First-principles data

Task: estimate the LDA result for orthorhombic K1 Li1 O1 (space group Cmce, orthorhombic).
Answer: computed minimum direct band gap 2.970 eV